Crystal & Symmetry & Theory & Result \\
\hline
CrIn3O6 & R-3, no. 148 & Boltzmann equation in r2SCAN & fraction of the phonon thermal conductivity carried by interband tunneling at 300 K (r2SCAN BTE) 3.01 %; mean relative phonon linewidth at 300 K (BTE, r2SCAN) 1.41 % \\
InSiO3 & P-31m & HSE06 hybrid DFT & lattice contribution to the a-axis thermal conductivity at 300 K (HSE06 + BTE) 30.08 W/(m K); lattice contribution to the thermal conductivity along b at 300 K (Boltzmann transport, HSE06 hybrid functional) 30.08 W/(m K); c-axis lattice thermal conductivity at 300 K from the Boltzmann transport equation with HSE06 19.27 W/(m K); thermal-conductivity-weighted median phonon mean free path at 300 K from HSE06 BTE calculations 308.4 nm; κL,avg (300 K, isotopically pure, BTE, HSE06) 26.54 W/(m K); relative contribution of four-phonon processes to the scattering of heat-carrying modes at 300 K, from the Boltzmann transport equation with HSE06 3.2 % \\